According to GGA-PBE, Sn₃N₄ (No. 159) has a volume of 17.4 Å³ per atom.